Simulation summary

PBE0 predicts that ordered Hf$_{0.5}$Ti$_{0.5}$O$_2$ (Pmmm, orthorhombic) ([001], [100] shear strain component = +4.5%) has a computed E$_{gap}$ of 4.07 eV. In experiments on Hf0.5Ti0.5O2 (orthorhombic, Pbcn), the optical gap is 3.42 eV (film, as deposited, indirect allowed transition, XPS Hf:Ti 0.48:0.52, optical absorption).